DFT results

Task: estimate the HISS result for an O vacancy with added H and F near the interface of amorphous Al2O3 on bixbyite In2O3(001) (at a depth of 0.0 Å from interface 1 in bixbyite In2O3) (remark: one site in one model; shallow levels aren't counted).
Answer: energetically favoured charge state throughout the energy gap of In2O3 in the bixbyite structure 2 e